Calculated properties

Calculations on AgTe5 [Cmcm] with r2SCAN+D4 yield a formation energy from the elements of 0.01 eV per atom. With r2SCAN+rVV10, we obtain for Ag2HgGeTeS3 [Cm, #8] a formation energy from the elements of -0.22 eV per atom. With r2SCAN+rVV10, we obtain for Cs2HfI4Cl2 [I4/mmm, #139] a formation energy from the elements of -1.76 eV per atom. Calculations on SmSI-type hafnium nitride chloride with r2SCAN+rVV10 yield a formation energy from the elements of -2.21 eV per atom.